Simulation summary

Si<sub>30</sub>B<sub>8</sub>O<sub>72</sub> model of borosilicate glass with four B for every 15 Si, reaction Si-O + NH3 → Si-NH2 + H-O of one molecule with one Si-O bond, attack at the Si of one SiO4 unit, 1.61 Å bond taken as typical, leaving O shared by 2 Si with a bridging angle of 144°
functional: PBE0-D3(BJ) on r2SCAN+rVV10 geometries
remark: not checked against measurements; the glass is a bond-switching model
energy of the molecular precursor state relative to the gas-phase molecule plus the empty glass: -0.37 eV

c-diindium trioxide, point defect Os<sub>In</sub>, charge +1, spin 1, on the In site with 6 O at a mean 2.18 Å, about Ci symmetry, nucleus: O with 1 Os at 2.05 Å and 3 In at 2.19 to 2.26 Å, 2.05 Å from the atom with the most spin, mean of 2 alike
functional: HSE06
¹⁷O isotropic hyperfine coupling constant: 0.34 MHz
¹⁷O anisotropic hfi parameter (A∥ − a)/2: -2.56 MHz
¹⁷O nuclear quadrupole coupling e²Qq/h: -3.25 MHz
quadrupolar asymmetry parameter η<sub>Q</sub>: 0.26
atomic spin population (Voronoi partitioning): 0.034 electrons
p-orbital spin population in the atom's PAW sphere: 0.010 electrons